Calculations on HCO on Ru(10-15) + 1.2 chd/nm² precoverage (1.69 nm² cell, chd: 1,3-cyclohexadiene) with r2SCAN+rVV10//rev-vdW-DF2 (remark: the same calculation in rev-vdW-DF2 missed its lab check on clean surfaces; the clean surface's cell may differ in width) yield a change in adsorption energy from the clean surface (positive if weaker) of 0.25 eV.